First-principles data

| compound | space group | case | functional | remark | result | experimental value |
|---|---|---|---|---|---|---|
| carbon (C) | C2/m | -0.5% axial strain in the [100] direction | MEAM (force field) | doubtful: it relaxed to a cell whose proportions differ from the given one's by over 8% | strain energy E_s 0.110 meV/atom; σ (uniaxial, tension positive) -1.297 GPa | - |
| Co2 Mn2 Ni5 | C2/m | - | DFT (PBEsol) | - | crystal density 8.991 g cm⁻³; mean nearest-neighbor separation 2.435 Å; cell length a 10.63 Å; unit cell dimension b 3.408 Å; unit-cell parameter c 5.600 Å; lattice angle β of the conventional cell 108.3 deg | - |
| O8 P2 Zn3 | P-1 | -1.5% axial strain in the [010] direction | DFT (PBEsol) | - | effective mass of electrons 0.42 m_e | - |
| In2 Ni3 Pd2 | C2/m | +4.5% shear deformation between [100] and [010] | HSE06 hybrid DFT | - | calculated band gap E_g 0.00 eV | - |
| Ag1 Al3 Co1 Ni1 | I4/mmm | I4/mmm atomic arrangement with 100% mixed pairs | DFT-LDA | doubtful: it includes the strain energy of another functional's geometry | E_form -0.48 eV/atom | - |
| cobalt digermanide (CoGe2) | Cmce | -2% axial strain in the [100] direction | r2SCAN meta-GGA | - | cell length a 10.57 Å; unit cell dimension b 5.632 Å; unit-cell parameter c 5.632 Å; crystal density 8.089 g cm⁻³; mean nearest-neighbor separation 2.441 Å; minimum first-shell distance around Co 2.431 Å | unstrained CoGe2 (face-centered orthorhombic): density 7.5 g/cm³ |
| Cu1 P1 Pt5 | P4/mmm | - | DFT-LDA | - | E_form -0.22 eV/atom | - |
| Pd1 Pt2 Se6 | P-31m | P-31m atomic arrangement with 67% mixed pairs | DFT-LDA | - | D(E) averaged from about 0.4 eV below to about 0.4 eV above E_F 0.319 states/eV per atom | - |
| Ca2 Cu1 Ge2 | C2/m | -1% axial strain in the [100] direction | r2SCAN meta-GGA | - | volume 21.1 Å³/atom | - |
| HfAl3C2N2 | C2/m | - | HISS | - | D(E) averaged from about 0.2 eV below to about 0.2 eV above E_F 0.139 states/eV per atom | - |
| Ga1 La1 Y3 Zn3 | R-3m | R-3m atomic arrangement with 50% mixed pairs | SevenNet-0 (machine-learned potential) | - | polycrystalline shear wave velocity 1.751 km/s; θ_D from the mean sound velocity 203.7 K | - |
| Co2NiIn | P4/mmm | - | HSE06 hybrid DFT | - | D(E) averaged from about 0.2 eV below to about 0.2 eV above E_F 0.333 states/eV per atom; spin polarization near the Fermi level -16.33 %; largest on-site spin moment 2.239 Bohr magnetons | - |
| LiHfRhSn | F-43m | - | RPA@r2SCAN | doubtful: it includes the strain energy of another functional's geometry | E_form -0.78 eV/atom | - |
| Br6 La1 Na1 Pb1 | P3 | - | B3LYP | - | volume 31.3 Å³/atom | - |
| TiMo3W2PtCu | Pm | - | EAM (force field) | - | volume 16.0 Å³/atom | - |
| Fe1 Ge1 Mn1 Rh1 | F-43m | - | DFT (PBEsol) | - | net spin moment 1.01 Bohr magnetons per atom | - |